Formula	Case	Theory	Remark	net Mo GPC at 100 °C [atoms/nm²]	net Mo GPC at 200 °C [atoms/nm²]
thermal atomic layer deposition of Mo on Mo(110) using MoF6 and 1,3-cyclohexadiene	doses: 10 Pa for 2 s then 100 Pa for 10 s, with 5 s purges, chd: 1,3-cyclohexadiene	a mean-field microkinetic model on rev-vdW-DF2 (worse than guessing on published processes)	this model missed its lab check; no growth of Mo; that may be false, as this functional puts deposition too far uphill	0.00	0.00